DFT results

According to HSE06 (partly with r2SCAN force constants) + T-matrix and Boltzmann transport, a substitutional manganese impurity at the gallium site in wurtzite GaN (charge state -1, 5 unpaired electrons, free-carrier scattering neglected, defect concentration 1 × 10²⁰ cm⁻³, directionally averaged) (remark: the same calculation in r2SCAN missed its lab check on dopants that give free carriers; leaves out scattering by the defect's spin or reorientation) has a lattice thermal conductivity at 300 K (with only the defect's mass change) of 220 W/(m K).
According to r2SCAN + T-matrix and Boltzmann transport, Ge on Si's site in 4H-SiC in P63mc (4H polytype, hexagonal (h) Si site, neutral, 1e20 defects/cm³, averaged over directions) (remark: this method missed its lab check) has a lattice thermal conductivity at 300 K (free paths limited by boundaries to 20 nm) of 26.2 W/(m K), a lattice thermal conductivity at 300 K (free paths limited by boundaries to 100 nm) of 57.7 W/(m K) and a lattice thermal conductivity at 300 K (free paths limited by boundaries to 1000 nm) of 109 W/(m K).
According to HSE06 (partly with r2SCAN force constants) + T-matrix and Boltzmann transport, Bi on P's site in zinc-blende InP in F-43m (neutral, 1e20 defects/cm³) (remark: the same calculation in r2SCAN missed its lab check) has a lattice thermal conductivity at 300 K (with only the defect's mass change) of 25.5 W/(m K) and a lattice thermal conductivity at 300 K (with only the defect's force-constant change) of 41.6 W/(m K).
According to PBEsol (partly with r2SCAN force constants) + T-matrix and Boltzmann transport, a substitutional arsenic impurity at the nitrogen site in c-BN (with 1 × 10²⁰ cm⁻³ of charge-neutral defects) (remark: the same calculation in r2SCAN missed its lab check) has a lattice thermal conductivity at 300 K (with only the defect's mass change) of 357 W/(m K) and a lattice thermal conductivity at 300 K (with only the defect's force-constant change) of 658 W/(m K).
According to r2SCAN + T-matrix and Boltzmann transport, Mo on B's site in zinc-blende BP in F-43m (charge +1, 2 unpaired electrons, no free-carrier scattering, 1e20 defects/cm³) (remark: this method missed its lab check on dopants that give free carriers; leaves out scattering by the defect's spin or reorientation) has a lattice thermal conductivity at 300 K (free paths limited by boundaries to 20 nm) of 25.0 W/(m K), a lattice thermal conductivity at 300 K (free paths limited by boundaries to 100 nm) of 51.5 W/(m K) and a lattice thermal conductivity at 300 K (free paths limited by boundaries to 1000 nm) of 78.4 W/(m K).
At the r2SCAN + T-matrix and Boltzmann transport level, a substitutional magnesium impurity at the beryllium site in alpha-BeO (isotropic average, with 1e20 neutral defects per cm³) (remark: this method missed its lab check) shows a lattice thermal conductivity at 300 K (with only the defect's mass change) of 242 W/(m K) and a lattice thermal conductivity at 300 K (with only the defect's force-constant change) of 227 W/(m K).
At the r2SCAN + T-matrix and Boltzmann transport level, a substitutional gold impurity at the zinc site in wurtzite OZn (charge state -1, off-center Au, free-carrier scattering neglected, defect concentration 1×10²⁰ cm⁻³, directionally averaged) (remark: this method missed its lab check on dopants that give free carriers; the defect's scattering is probably a little low) shows a lattice thermal conductivity at 300 K (with only the defect's force-constant change) of 31.1 W/(m K).
At the r2SCAN + T-matrix and Boltzmann transport level, substitutional erbium in Si-I (1E20 defects/cm3 of charge -1, Er relaxes away from the ideal site, phonon scattering by carriers not included) (remark: this method missed its lab check on dopants that give free carriers; rough, as an atom is too loosely held to be harmonic) shows a lattice thermal conductivity at 300 K (with only the defect's mass change) of 63.4 W/(m K) and a lattice thermal conductivity at 300 K (with only the defect's force-constant change) of 52.5 W/(m K).
At the r2SCAN + T-matrix and Boltzmann transport level, a substitutional gallium impurity at the boron site in cubic AsB (with 1 × 10²⁰ cm⁻³ of charge-neutral defects) (remark: this method missed its lab check) shows a lattice thermal conductivity at 300 K (with only the defect's mass change) of 244 W/(m K) and a lattice thermal conductivity at 300 K (with only the defect's force-constant change) of 253 W/(m K).
At the HSE06 (partly with r2SCAN force constants) + T-matrix and Boltzmann transport level, As on Zn's site in ZnInGaO4 in R3m (ordered model, charge +3, no free-carrier scattering, 1e20 defects/cm³, averaged over directions) (remark: the same calculation in r2SCAN missed its lab check on dopants that give free carriers; the defect's scattering is probably a little low; the real, disordered material conducts heat much less well) shows a lattice thermal conductivity at 300 K (with only the defect's force-constant change) of 17.2 W/(m K).
At the HSE06 (partly with r2SCAN force constants) + T-matrix and Boltzmann transport level, an aluminum interstitial in zinc-blende AsGa in F4̄3m, no. 216 (defect charge +3, concentration 1e20 cm⁻³, carrier-phonon scattering not included) (remark: the same calculation in r2SCAN missed its lab check on dopants that give free carriers; the defect's scattering is probably a little low) shows a lattice thermal conductivity at 300 K (free paths limited by boundaries to 20 nm) of 5.09 W/(m K), a lattice thermal conductivity at 300 K (free paths limited by boundaries to 100 nm) of 9.69 W/(m K) and a lattice thermal conductivity at 300 K (free paths limited by boundaries to 1000 nm) of 18.0 W/(m K).
According to r2SCAN + T-matrix and Boltzmann transport, a substitutional germanium impurity at the phosphorus site in zinc-blende AlP (defect charge -1, concentration 1e20 cm⁻³, carrier-phonon scattering not included) (remark: this method missed its lab check on dopants that give free carriers; the defect's scattering is probably a little low) has a lattice thermal conductivity at 300 K (free paths limited by boundaries to 20 nm) of 11.4 W/(m K), a lattice thermal conductivity at 300 K (free paths limited by boundaries to 100 nm) of 23.4 W/(m K) and a lattice thermal conductivity at 300 K (free paths limited by boundaries to 1000 nm) of 40.0 W/(m K).
At the PBEsol (partly with r2SCAN force constants) + T-matrix and Boltzmann transport level, a substitutional fluorine impurity at the antimony site in GaSb-I (neutral charge state, relaxed off-site F, interstitial-vacancy-like configuration) (remark: the same calculation in r2SCAN missed its lab check; from a small supercell, whose images affect the defect strongly; the host's gap nearly or wholly closes in this functional; sensitive to a small gap between the defect's levels) shows a lattice thermal conductivity at 300 K (1e17 defects/cm³) of 29.8 W/(m K), a lattice thermal conductivity at 300 K (1e18 defects/cm³) of 28.4 W/(m K), a lattice thermal conductivity at 300 K (1e19 defects/cm³) of 21.5 W/(m K), a lattice thermal conductivity at 300 K (1e20 defects/cm³) of 10.2 W/(m K) and a lattice thermal conductivity at 300 K (1e21 defects/cm³) of 3.46 W/(m K).
According to HSE06 (partly with r2SCAN force constants) + T-matrix and Boltzmann transport, a vacancy on O's site in β-Ga₂O₃ in C2/m, no. 12 (triply coordinated O position with two of its neighbors octahedral Ga, uncharged defect, mean over directions) (remark: the same calculation in r2SCAN missed its lab check; a lower structure may have been missed; this charge state may not be the stable one) has a lattice thermal conductivity at 300 K (1e17 defects/cm³) of 16.2 W/(m K), a lattice thermal conductivity at 300 K (1e18 defects/cm³) of 16.2 W/(m K), a lattice thermal conductivity at 300 K (1e19 defects/cm³) of 15.7 W/(m K), a lattice thermal conductivity at 300 K (1e20 defects/cm³) of 13.5 W/(m K) and a lattice thermal conductivity at 300 K (1e21 defects/cm³) of 7.97 W/(m K).
According to HSE06 (partly with r2SCAN force constants) + T-matrix and Boltzmann transport, a vacancy on Hf's site in baddeleyite-type HfO₂ (direction-averaged, defect charge -4, carrier-phonon scattering not included) (remark: the same calculation in r2SCAN missed its lab check on dopants that give free carriers; the defect's scattering is probably a little low; the change in the bonds probably reaches beyond the atoms calculated; the host's anharmonic force constants fit less well than usual; a lower structure may have been missed; this charge state may not be the stable one) has a lattice thermal conductivity at 300 K (1e17 defects/cm³) of 13.0 W/(m K), a lattice thermal conductivity at 300 K (1e18 defects/cm³) of 13.0 W/(m K), a lattice thermal conductivity at 300 K (1e19 defects/cm³) of 12.2 W/(m K), a lattice thermal conductivity at 300 K (1e20 defects/cm³) of 8.48 W/(m K) and a lattice thermal conductivity at 300 K (1e21 defects/cm³) of 3.68 W/(m K).
At the HSE06 (partly with r2SCAN force constants) + T-matrix and Boltzmann transport level, Sb on Al's site in wurtzite AlN in P63mc (neutral, 1e20 defects/cm³, averaged over directions) (remark: the same calculation in r2SCAN missed its lab check) shows a lattice thermal conductivity at 300 K (with only the defect's mass change) of 139 W/(m K) and a lattice thermal conductivity at 300 K (with only the defect's force-constant change) of 137 W/(m K).